Computed values

crystal	space group	case	theory	remark	ω_max(Γ) [cm^-1]
Sn3Se4	No. 55	lattice parameters set to Pb3Se4 values	PET-MAD-S 1.6 (machine-learned potential)	without LO-TO splitting	210
Ge5Si3	No. 8	-2% isotropic strain within the (010) plane	Tersoff (force field)	without LO-TO splitting	464
Tl2AgRhH6	No. 164	-	PET-OMAD-S (machine-learned potential)	without LO-TO splitting	1847
SnGeSeTe	No. 160	under 1.5 GPa	r²SCAN	without LO-TO splitting	178